Computed values

Q: What does LDA give for a Ta-for-Zr substitution (site 1 of 2) in Zr2Pt2Se7Te [P3m1, #156] (1 in every 6 substituted) (remark: doubtful: it includes the strain energy of another functional's geometry)?
A: The substitution energy is 2.28 eV.